Calculated properties

compound & case & theory & remark & result \\
\hline
P–Ar pair (neutral atoms, isolated) & lowest electronic state found, head-on collision, vs. center-of-mass energy & scalar-relativistic Hartree-Fock & not checked against measurements & classical turning point at 1 eV 2.587 angstrom; classical turning point at 3 eV 2.155 angstrom; classical turning point at 10 eV 1.562 angstrom; classical turning point at 30 eV 1.257 angstrom; classical turning point at 100 eV 0.963 angstrom; classical turning point at 300 eV 0.672 angstrom \\
Si–Cr pair (neutral atoms, isolated) & lowest electronic state found, head-on collision, vs. center-of-mass energy & scalar-relativistic MP2 & not checked against measurements & classical turning point at 1 eV 1.806 angstrom; classical turning point at 3 eV 1.592 angstrom; classical turning point at 10 eV 1.412 angstrom; classical turning point at 30 eV 1.161 angstrom; classical turning point at 100 eV 0.905 angstrom; classical turning point at 1000 eV 0.4428 angstrom \\